First-principles data

formula, symmetry, system, method, result
Ru4IrCo, P3m1, -0.8% uniaxial strain along [11-20], PBEsol, lattice parameter along the a axis 2.678 Å; c-axis lattice parameter 12.58 Å; calculated density 14.00 g/cc; nearest-neighbor distance averaged over all atoms 2.576 Å; shortest center-to-vertex distance in the Co coordination polyhedron 2.521 Å; longest Co–neighbour distance in the first coordination sphere 2.678 Å
BaSmFe2O5, P4/mmm, -, PBEsol, lattice parameter along the a axis 3.864 Å; c-axis lattice parameter 7.341 Å; calculated density 7.263 g/cc; nearest-neighbor distance averaged over all atoms 2.089 Å